DFT results

Crystal	Space group	Case	Method	Remark	Result
amorphous InGaZnO4 (cooled at 270 K/ps)	-	O atom (of those within 4 Å) whose 1s level changes most at an O vacancy (charge +2)	r²SCAN with a full core hole	such values missed their lab check; a learned potential made the glass; some sites aren't minima in HSE06; some sites include a lasting rearrangement of the glass	16-site average of the O K-edge NEXAFS centroid shift with respect to the same atom in the defect-free cell -0.01 eV; first-moment (centroid) shift ΔE of the O K-edge absorption versus the same atom in the defect-free host, lowest of 16 sites -0.48 eV; change in centroid energy of an atom's O K-edge absorption on introducing the defect, highest of 16 sites 0.32 eV; 1σ spread in the O K-edge centroid shift across 16 sites 0.22 eV; O K-edge absorption centroid shift relative to the same atom without the defect, averaged over the 3 sites coordinated by 1 In and 2 Ga -0.13 eV; shift of the centroid of the O K-edge absorption (relative to the same atom without the defect, mean over the 4 sites where it's bonded to 1 In, 1 Ga and 2 Zn) -0.06 eV
carbon (C)	Fd3̄m, no. 227	C primary knock-on atom (PKA), bonded to 4 C, 184-atom cell at 0 K, kicked along [-1 -0.32 -0.49], 54° from pointing at a bonded neighbour, on a line that passes 0.4 Å from the C atom 2.9 Å ahead, one trajectory after a recoil of 42.8 eV	r²SCAN molecular dynamics	-	potential energy relative to the perfect crystal at 2.15 fs 5.37 eV; potential energy relative to the perfect crystal at 3.47 fs 10.36 eV; potential energy relative to the perfect crystal at 4.88 fs 14.40 eV; potential energy relative to the perfect crystal at 7.48 fs 21.15 eV; potential energy relative to the perfect crystal at 11.21 fs 26.69 eV; potential energy relative to the perfect crystal at 15.86 fs 26.33 eV
In-Ga-Zn oxide (amorphous, 1:3:2 metal atomic ratio)	-	O atom (of a hydroxyl; neighbours Zn at 1.97 Å (which has 4 O), In at 2.11 Å (6 O); H at 0.984 Å; 0.98 Å from the defect) at interstitial H (charge +1; as a hydroxyl; nearest metals Zn at 2.5 Å, In at 2.7 Å, Zn at 2.8 Å, Ga at 3.0 Å and Zn at 3.0 Å), 1 eV broadening, energy scale calibrated to ZnO's measured peak	r²SCAN with a full core hole	not checked against measurements; a learned potential made the glass	height of the only peak in the O K-edge absorption cross-section 1.65 Mb
C₆H₆ on Ir(211)	-	-	r²SCAN+rVV10//rev-vdW-DF2	the same calculation in rev-vdW-DF2 missed its lab check on binding energies	harmonic Gibbs free energy of adsorption at 10 Pa and 200 °C -1.82 eV; harmonic Gibbs free energy of adsorption at 10 Pa and 300 °C -1.55 eV; harmonic Gibbs free energy of adsorption at 10 Pa and 400 °C -1.28 eV
amorphous Al2O3 with 7.2 OH per nm²	-	bis(tert-butylimido)bis(dimethylamido)molybdenum adsorbed on a full inhibitor layer of (dimethylamino)trimethylsilane (bound by SiMe3(NMe2) + H* → SiC3H9* + C2H7N; 2.7 per nm²), 1.11 nm² cell	transition-state theory on r²SCAN+rVV10	not checked against measurements; crowded by its periodic images; one patch of a glass that a learned potential made; the slab has a lower form; with estimated vibrations	activation energy for molecular desorption from the Arrhenius equation at 250 °C 0.77 eV; log10 of the pre-exponential factor for molecular desorption in s⁻¹ at 250 °C 19.7; log10 of the first-order rate constant for molecular desorption in s⁻¹ at 150 °C 10.5; log10 of the first-order rate constant for molecular desorption in s⁻¹ at 250 °C 12.3
α-cristobalite SiO₂(101) with 4.9 Q³ silanols/nm²	-	C atom (in C3H7O2Si; bonded to H and 2 O) of the adsorbed product of the step O-SiMe2(NMe2)* + HCOOH → O-SiMe2(O2CH)* + HNMe2 (earlier: SiMe2(NMe2)2 binds at O-H and loses NMe2 as HNMe2), coverage 0.61 per nm²	r²SCAN ΔSCF on r²SCAN+rVV10 geometries	not checked against measurements; the product may have lower forms	initial-state part of the C 1s shift (relative to C bonded to H and 2 O in gaseous HCOOH) 1.21 eV
wurtzite AlN with 4.17% Mg and 4.17% Zr on the cation sublattice	-	stress-free, one quasi-random Al44Mg2Zr2N48 cell, uniform polarization reversal through the layered hexagonal structure	GGA-PBEsol	not checked against measurements	polarization reversal barrier 158.0 meV per formula unit; relative energy of the reversed state (initial state = 0, dopants not redistributed) 2.3 meV per formula unit; ferroelectric polarization Ps along c, half of the total reversal 2P_s 128.9 μC/cm2
fluorine transfer from adsorbed SiClF to the Si-terminated (101̄1) surface of hexagonal MoSi₂ to form adsorbed SiCl	-	-	optB88-vdW//rev-vdW-DF2	not checked against measurements	ΔrE for separately adsorbed species 0.03 eV
monoclinic Hf₀.₅Zr₀.₅O₂, space group P21/c, doped with strontium (3.12% of cation sites) and containing 1.56% compensating oxygen vacancies	-	clamped to the polar phase's (001) plane at -2% biaxial strain, in its own lowest orientation, one quasi-random Zr16Hf15SrO63 cell	r²SCAN+rVV10	-	mean Bader charge on Sr atoms 1.59 e; mean Bader charge on Hf atoms 2.71 e; mean Bader charge on Zr atoms 2.67 e; mean Bader charge on O atoms -1.35 e
dissociation of Al(N(CH₃)₂)3Cl* into Al(N(CH₃)₂)2Cl* and N(CH₃)₂* on Al/Ir-terminated IrAl(110)	-	-	r²SCAN+rVV10//rev-vdW-DF2	this method puts whole depositions too far uphill	ΔrE for separately adsorbed species -0.49 eV
CH₃C* on Mo(321)	-	1.11 nm² cell	r²SCAN+rVV10//rev-vdW-DF2	-	E_form per adsorbate (mean, 0.9 nm⁻², reference states CH₄(g), H₂(g)) 0.97 eV; E_form per adsorbate (mean, 2.7 nm⁻², reference states CH₄(g), H₂(g)) 0.91 eV; E_form per adsorbate (mean, 4.5 nm⁻², reference states CH₄(g), H₂(g)) 0.93 eV; E_form per adsorbate (mean, 5.4 nm⁻², reference states CH₄(g), H₂(g)) 0.93 eV; E_form per adsorbate (mean, 7.2 nm⁻², reference states CH₄(g), H₂(g)) 1.08 eV; E_form per adsorbate (mean, 9.0 nm⁻², reference states CH₄(g), H₂(g)) 1.30 eV
CsK₂	P6₃/mmc, no. 194	r2SCAN structure	PBEsol + Boltzmann transport with a constant relaxation time	the same calculation in r2SCAN missed its lab check on Hall coefficients for a constant mean free path	295 K ordinary Hall coeff. (low field, B along a, − for electrons, + for holes) -10.6 ×10⁻¹⁰ m³/C; low-field ordinary Hall coeff. (295 K, B ∥ c, n-type negative) -4.51 ×10⁻¹⁰ m³/C; ordinary Hall coefficient R0 in the weak-field limit at 295 K, averaged over directions (negative for electron-like carriers) -8.59 ×10⁻¹⁰ m³/C
the aqueous cleavage of the Si-N bond of Si(OH)3-NHSiF3 (a cluster model of silicon nitride) by OH⁻	-	3 further explicit waters, etchant at 1 mol/L, associative path	PBE0-D3(BJ)/SMD//B3LYP-D4	this method missed its lab check; the change with temperature is unreliable; a lower path may exist; ωB97M-V's Si-N barriers are far below those from measured etch rates	log₁₀(k_TST/s⁻¹) per bond (80 °C, [etchant] = 1 M) -0.4
amorphous In-Ga oxide (In:Ga = 1:5)	-	H atom (neighbours Ga at 1.88 Å (which has 3 O), In at 2.38 Å (5 O); nearest O at 2.54 and 2.55 Å; H at 0.936 Å) at an O vacancy holding two H (charge +1; as H2; the missing O was bonded to 1 In and 2 Ga; nearest metals Ga at 1.9 Å, Ga at 2.2 Å, In at 2.4 Å, Ga at 3.3 Å and Ga at 3.6 Å)	LAK on r²SCAN geometries	not checked against measurements; a learned potential made the glass; this form is never the stable one in HSE06	¹H isotropic hyperfine coupling constant 279 MHz; principal value of A(¹H) with the smallest magnitude 268 MHz; intermediate-magnitude principal value of the ¹H hyperfine tensor 272 MHz; ¹H hyperfine coupling tensor principal component (largest in magnitude) 296 MHz
OSG network (SiCOH) of composition Si₂₇C₁₈O₄₅H₅₄ with 1.5 silicon atoms per CH3 group	-	one H2 molecule	r²SCAN+rVV10	not checked against measurements; the glass is a bond-switching model; in some cells the top is approximate, as no saddle converged	median activation energy of permeability for 5 model cells (peak of the lowest-barrier path across the glass, gas-phase reference) 0.06 eV; permeation activation energy EP including zero-point energy (highest point of the easiest path across the glass, gas-phase reference, 5-cell median) 0.13 eV; median Ea for diffusion (highest transition state on the easiest route through the glass vs. the most stable site, n = 5 cells) 0.17 eV; diffusion barrier height ΔE‡ + ΔZPE (highest point of the easiest path through the glass minus the lowest site, median of 5 cells) 0.19 eV
gas-phase dissociation PHMe2 → PMe2 + H	-	-	ωB97M-V//ωB97X-D3(BJ)	not checked against measurements	bond dissociation energy D_0 3.39 eV
reaction AlH(iPr-amd)* → Al(iPr-amd)* + H* on Al/Co-terminated CoAl(110)	-	iPr-amd: N,N'-diisopropylacetamidinate	r²SCAN+rVV10//rev-vdW-DF2	the same calculation in rev-vdW-DF2 missed its lab check; the program warned about an electronic state; the slab's lower magnetic state isn't used	barrier height from the adsorbed reactant to the transition state 0.06 eV
gaseous ZnCl2(NH3)⁻	-	doublet, anion of: amminedichlorozinc	ωB97X-D3(BJ)	-	Hirshfeld charge on Zn 0.00 e; Hirshfeld charge per Cl atom -0.54 e; q_Hirshfeld(NH3) 0.08 e; Zn Hirshfeld spin population 0.79; Hirshfeld atomic spin population of each Cl 0.07; Hirshfeld spin population on the NH3 ligand 0.07
reaction Ti(N(CH3)2)2(NH2)(Cp)* → Ti(N(CH3)2)2Cp(NH)* + H* on N/Ti-terminated TiN(100)	-	-	optB88-vdW//rev-vdW-DF2	this method puts whole depositions too far uphill	ΔrE for separately adsorbed species 0.33 eV
the reaction RhO(Cp)* → RhO* + (Cp)* on Rh(211)	-	-	rev-vdW-DF2	this method missed its lab check; a bond is so stretched that an adsorbate may be little more than its pieces; the saddle has no imaginary mode on a rigid slab	barrier height from the adsorbed reactant to the transition state 0.27 eV
bare Si(100) in the p(2×2) buckled-dimer reconstruction	-	Cl atom (bonded to Si of the surface) of the adsorbed product of the step SiMe3Cl → SiMe3* + Cl*, coverage 0.85 per nm²	r²SCAN on r²SCAN+rVV10 geometries	the product may have lower forms	ground-state Bader charge of Cl -0.77 e; net Bader charge of the core-ionized chlorine atom, core-hole charge included -0.04 e; number of electrons gained by the adsorbate on core-hole formation from Bader analysis, which overestimates the charge transfer 0.18
bare MgO(100)	-	N atom (bonded to 3 Si, and to Mg of the surface) of intact adsorbed trisilylamine, coverage 0.71 per nm²	r²SCAN on r²SCAN+rVV10 geometries	at best metastable, as a reacted form is lower	ground-state Bader charge of N -2.30 e; net Bader charge of the core-ionized nitrogen atom, core-hole charge included -1.74 e; number of electrons gained by the adsorbate on core-hole formation from Bader analysis, which overestimates the charge transfer 0.16
molybdenum disulfide (MoS₂)	P6₃/mmc, no. 194	2H polytype, in tension along [2-1-10], other stresses relaxed	r²SCAN+rVV10	this method missed its lab check; the structure may change to another form before the highest stress	theoretical tensile strength, taken at the first true-stress peak 18.3 GPa; ideal strength normalized by Young's modulus 0.085
[12̄10]-tilt (101̄2) symmetric grain boundary in hexagonal close-packed titanium	-	-	r²SCAN	not checked against measurements; r2SCAN puts another bulk phase lower	work of separation, W_sep 3.67 J/m2